Within r2SCAN, TlPr2MnTe5 in Pmmn, #59 (remark: 4f levels left out) is found to have a theoretical bandgap energy of 0.0 eV.
CuZnV2O6 in P-1, #2 was studied in r2SCAN+U, where its theoretical bandgap energy equals 1.0 eV.
Within r2SCAN, SiBr4 in Pbcn is found to have a theoretical bandgap energy of 4.7 eV.
Within r2SCAN+U+rVV10, Mo2O2BrCl5 in P2_1, #4 is found to have a theoretical bandgap energy of 2.3 eV.